Computed values

Compound	Space group	System	Theory	Result
MgHf5	P-62m	on the lattice of MgAg5	LDA	density of states within about 0.2 eV of the Fermi level 0.792 states/eV per atom
rhombohedral Cd2Zn3S4Te	No. 160	-	PET-OMAD-S (machine-learned potential)	energy of formation -0.61 eV per atom